* Ta2NbC3 (Immm): r²SCAN (remark: doubtful: it includes the strain energy of another functional's geometry) energy of mixing from TaC and NbC in the Fm-3m structure -4.640 meV/atom
* tetragonal ordered Ta$_{0.5}$Nb$_{0.5}$C (P4/mmm): r²SCAN (remark: doubtful: it includes the strain energy of another functional's geometry) energy of mixing from TaC and NbC in the Fm-3m structure -3.153 meV/atom